Simulation summary

Formula	Space group	Functional	Formation energy [eV/atom]
BaIn<sub>3</sub>	Pm-3m, no. 221	DFT (PBE)	-0.28